Calculated properties

According to PBEsol, TaYN$_2$O(001) in Pnma (11.0 Å thick film) has a surface formation energy of 1.78 J/m2.